Task: estimate the r2SCAN+U result for Mo2SiO4 (Fddd).
Answer: energy of formation -2.05 eV per atom

Q: What does r2SCANh give for ZnK2GeO4 (I-4)?
A: The energy of formation is -1.89 eV per atom.

Q: What does r2SCAN+rVV10 give for La3ScSe6 (lanthanum scandium selenide) (R-3c)?
A: The energy of formation is -2.20 eV per atom.

Task: estimate the r2SCAN meta-GGA result for LiMn2F6 (C2).
Answer: energy of formation -2.95 eV per atom

Task: estimate the r2SCAN+rVV10 result for LuAcS3 (lutetium actinium sulfide) (Pnma).
Answer: energy of formation -2.48 eV per atom

Task: estimate the r2SCAN meta-GGA result for BaCsPoF (P4/nmm).
Answer: energy of formation -2.27 eV per atom

Q: What does r2SCAN meta-GGA give for ReCsON2 (Pbcm)?
A: The energy of formation is -0.85 eV per atom.

Task: estimate the r2SCAN+rVV10 result for CsCoFeF7 (cesium cobalt iron fluoride) (P4/n).
Answer: energy of formation -2.59 eV per atom

Task: estimate the HSE06 hybrid DFT result for CsTcO(OH)F2 (Pnma).
Answer: energy of formation -2.02 eV per atom

Q: What does r2SCAN meta-GGA give for CsBaTa2S6 (cesium barium tantalum sulfide) (C2)?
A: The energy of formation is -1.57 eV per atom.

Task: estimate the r2SCAN+U+rVV10 result for Mn2O3 (R-3).
Answer: energy of formation -1.99 eV per atom
In the lab, Mn2O3 (cubic, Ia-3) shows a formation enthalpy of -958 kJ/mol (298 K).

Q: What does r2SCAN meta-GGA give for B20 CoSi (P2_13)?
A: The energy of formation is -0.48 eV per atom.
In the lab, it shows a formation enthalpy of -100.5 kJ/mol (cubic).